[r2SCAN] orthorhombic TiNb11 (Cmmm), -3% strain along the [100] axis, no transverse cell relaxation (remark: doubtful: the k-mesh, or the interpolation on it, may be too coarse): shortest center-to-vertex distance in the Nb coordination polyhedron = 2.788 angstrom
[r2SCAN] monoclinic NbRu3O8 (C2/m): shortest center-to-vertex distance in the Nb coordination polyhedron = 1.984 angstrom, maximum first-shell Nb–neighbour separation r_max = 1.994 angstrom
[r2SCAN] monoclinic GaNbO4 (C2/m): shortest center-to-vertex distance in the Nb coordination polyhedron = 1.796 angstrom, maximum first-shell Nb–neighbour separation r_max = 2.318 angstrom
[r2SCAN+D3(BJ)] monoclinic NbSnS2Se2 (C2/m): shortest center-to-vertex distance in the Nb coordination polyhedron = 2.495 angstrom, maximum first-shell Nb–neighbour separation r_max = 2.606 angstrom
[r2SCAN] monoclinic Nb2Ni7 (C2/m): shortest center-to-vertex distance in the Nb coordination polyhedron = 2.631 angstrom, maximum first-shell Nb–neighbour separation r_max = 3.340 angstrom
[r2SCAN] monoclinic VNbCN (C2/m): shortest center-to-vertex distance in the Nb coordination polyhedron = 2.095 angstrom, maximum first-shell Nb–neighbour separation r_max = 2.221 angstrom
[r2SCAN] monoclinic TaNb10 (C2/m): shortest center-to-vertex distance in the Nb coordination polyhedron = 2.840 angstrom, maximum first-shell Nb–neighbour separation r_max = 2.876 angstrom
[r2SCAN] hexagonal Nb6FeBi2 (P-62m), -1.5% equibiaxial strain in (11-20) (remark: doubtful: the cells may differ in a second way, such as a distortion that only some of them made, so their differences needn't come from the stated change): shortest center-to-vertex distance in the Nb coordination polyhedron = 2.410 angstrom